First-principles data

## one Sr atom on free-standing monolayer 1T-HfSe2 with two Se vacancies, one in each face and as close as they can be, at its deepest site
r²SCAN+rVV10 results
remark: the spin state depends on the k-mesh
Hirshfeld moment on Sr: 0.01 μB
total spin magnetic moment: 2 μB